Simulation summary

At the DFT (PBE) level, a neutral La interstitial in L12 LaSn3 (Pm-3m) (32-atom cell) shows a density of states within about 0.4 eV of the Fermi level of 0.472 states/eV per atom.
According to rev-vdW-DF2, a neutral interstitial Cu atom in WO2 (#194) (supercell size: 24 atoms, chemical potential limit: O-rich) has a defect formation energy of 3.0 eV.
According to r2SCAN meta-GGA, Nb2VC3 (Immm) has a calculated band gap of 0.0 eV.
According to MACE-MPA-0 (machine-learned potential), AgCuGeSe3 (#8) has a shear modulus (Hill average) of 15.26 GPa and a Young's modulus (Hill average) of 41.46 GPa.
At the r²SCAN+D3(BJ) level, ordered Sn0.5Ge0.5Se1.5S0.5 (#6) (remark: doubtful: it includes the strain energy of another functional's geometry) shows an energy of formation of -0.3 eV/atom.
At the DFT (PBEsol) level, a B-on-C substitution (site 2 of 3) in SnGe2C3 (#9) (sublattice concentration 1/18) shows a lattice constant a of 5.795 Å, a lattice constant b of 10.05 Å, a lattice constant c of 5.782 Å, a mean distance from the doped site to its 4 nearest neighbours of 2.084 Å and a change in volume per atom of 0.867 %.
At the DFT (PBE) level, a neutral missing O atom (site 1 of 2) in ordered Ga0.5Al1.5O3 (#146) (40-site supercell) shows a mean outward shift of the defect site's first shell of neighbours of -0.067 Å and a largest shift of a host atom of 0.545 Å.
At the HSE06@PBE level, Cs2SnI6 (Fm-3m) shows a calculated smallest direct gap of 0.964 eV.
According to DFT (PBEsol), beta-Sn(110) surface (12.4 Å thick film) has a mean distance to the nearest neighbour of 2.996 Å, a distance between the film's outermost nuclei of 10.34 Å and a shortest distance between two atoms of 2.980 Å.
At the DFT (PBE) level, Ga5AlP3Sb3 (#156) shows a lattice constant a of 4.131 Å and a lattice constant c of 20.48 Å.
At the DFT (PBEsol) level, a Sb-on-Ti substitution (site 1 of 2) in ordered Ba0.5Sr0.5TiO3 (#160) (sublattice concentration 1/6) shows a lattice constant a of 5.607 Å, a lattice constant c of 13.76 Å, a mean distance from the doped site to its 6 nearest neighbours of 1.989 Å and a change in volume per atom of 1.180 %.
According to DFT (PBE), the (110) surface of K6Cl5Br (P2/m) (3.9 Å film) has an electron affinity of 1.8 eV.
According to DFT (PBEsol), a P-on-O substitution (site 2 of 3) in CO2 (#46) (with 12.5% phosphorus) has a net spin moment of the cell of 1 μB and a largest spin moment on one atom of 0.411 μB.
At the PET-OMat-S (machine-learned potential) level, Mg2SO (P4/mmm) shows a volume of 14 Å³/atom.
At the DFT (PBE) level, a neutral missing Ga atom in CuGaAl (#216) (24 atoms per supercell, pure elements as reference) (remark: doubtful: it includes the strain energy of another functional's geometry) shows a defect formation energy of 1.5 eV.
At the HSE06@PBE level, wurtzite CdS(10-10) surface (#186) (10.9 Å thick film) shows an electron affinity of 4.3 eV. Measurements on CdS (P63mc) find an electron affinity of 4.5 eV (n-type).
According to HSE06@PBE, the (100) surface of GeSe2 (Fdd2) (9.8 Å film) has a calculated smallest direct gap of 1.928 eV. In the lab, bulk GeSe2 (P21/c) shows a band gap of 2.5 eV (crystalline).
At the DFT (PBEsol) level, the (100) surface of NiPt (C2/m) (8.7 Å film) shows a work function of 5.4 eV.
At the GLLB-SC level, ordered Sn0.25Si0.75(010) surface (#42) (9.7 Å thick hydrogen-passivated film) shows a calculated smallest direct gap of 1.563 eV.
According to DFT-LDA, the (110) surface plane of thortveitite (Sc2Si2O7) (#12) (5.0 Å thick film) has an ionization energy of 7.3 eV.
At the DFT (PBE) level, the (11-20) surface of KScSTe (R3m) (4.1 Å film) shows an ionization energy of 5.0 eV.
At the DFT (PBEsol) level, Al3NP2 (P3m1) shows a volume of 17 Å³/atom.
According to WC, GeSiCSn (R3m) has a density of states within about 0.2 eV of the Fermi level of 0.052 states/eV per atom.
According to PBE+D3(BJ), a sheet of Td-WTe2 (layer count 3) has a cleavage energy of 0.6 J/m2.
At the optB88-vdW level, Ti6CN5(010) surface (#12) (13.6 Å thick film) (remark: doubtful: it includes the strain energy of another functional's geometry) shows a surface energy of 3.0 J/m2.
According to PBEsol+D3, AlBN2 (#8) has a calculated widest gap near the Fermi level of 2.876 eV and a calculated gap between filled and empty levels of 2.876 eV.
At the WC level, W2MoSi6(001) surface (#21) (13.3 Å thick film) shows a work function of 4.3 eV.
According to DFT (PBEsol), O substituting for C in Ti2C (I41/amd) (1 in 8) has a density of states within about 0.4 eV of the Fermi level of 0.573 states/eV per atom.
According to Stillinger-Weber (force field), CdHgSSe (P3m1) has an elastic constant C44 of 25.11 GPa, a Poisson's ratio (Hill average) of 0.297, a longitudinal speed of sound in a polycrystal of 3.801 km/s, a transverse speed of sound in a polycrystal of 2.042 km/s and an elastic Debye temperature of 228.1 K.
According to DFT-LDA, WIrO4(100) surface (#113) (9.2 Å thick film) (remark: doubtful: it includes the strain energy of another functional's geometry) has a surface energy of 1.6 J/m2.
According to DFT (PBEsol), a neutral Sn vacancy (site 1 of 2) in Sn2GeSiO8 (Cmm2) (24-atom cell) has a mean outward shift of the defect site's first shell of neighbours of 0.062 Å and a largest shift of a host atom of 0.116 Å.
According to DFT-LDA, ZrSiS (#129) has a lattice constant a of 3.492 Å, a lattice constant c of 7.981 Å, a density of 5.167 g/cm³, a mean distance to the nearest neighbour of 2.567 Å and a shortest distance between two atoms of 2.469 Å. Experiment gives it a = 3.55, c = 8.07 Å (PbFCl type, X-ray diffraction) and a density of 4.96 g/cm³ (tetragonal, calculated from X-ray cell).